Simulation summary

formula & symmetry & system & theory & remark & γ_surf [J/m^2] \\
\hline
Ti9O2N4 (01-14) & P-3c1 & - & r2SCAN meta-GGA & - & 2.31 \\
CuNa3F6 (21-34) & R-3 & - & r²SCAN+U+rVV10 & - & 0.69 \\
Mg7Ba2 (10-11) & R-3m & - & r²SCAN+rVV10 & - & 0.67 \\
Fe7Mn6 (20-25) & R-3m & - & r2SCAN meta-GGA & - & 2.21 \\
TlF3 (121) & Immm & - & r2SCAN meta-GGA & - & 0.31 \\
Ca7Ga3N2 & Cmmm & (021) surface & r²SCAN+rVV10 & - & 0.87 \\
Pd2Ca2Sb (111) & Fdd2 & - & r2SCAN meta-GGA & - & 0.83 \\
Ga3Fe5Ge2 (001) & Cmcm & - & r2SCAN meta-GGA & - & 1.47 \\
HfCd3Ag8Ge4Te12Se4 (010) & Cm & - & r²SCAN+rVV10 & perhaps lowered by a distortion & 0.30 \\
GaCo4Fe (001) & C2/m & - & r2SCAN meta-GGA & - & 2.19 \\
AlAgMg2 (112) & Cmcm & - & r2SCAN meta-GGA & - & 0.90 \\
BaNb4O11 & P6322 & (10-10) surface & r2SCAN meta-GGA & - & 0.87 \\
InPtMg (201) & Pnma & - & r2SCAN meta-GGA & - & 1.06 \\
wurtz-stannite CdLi2SiS4 (230) & - & - & r2SCAN meta-GGA & - & 0.36 \\
InSi6Te8 (10-14) & R-3 & - & r²SCAN+rVV10 & perhaps lowered by a distortion & 0.28 \\
La4N3 & R-3m & (0001) surface & r²SCAN+rVV10 & - & 0.76 \\